Simulation summary

rev-vdW-DF2 predicts that NBN adsorbed on Rh(211) has a nearest surface Rh distance from adsorbate N of 1.95 angstrom, a nearest surface Rh distance from adsorbate B of 2.17 angstrom and a longest N–B bond in the adsorbed species of 1.45 angstrom.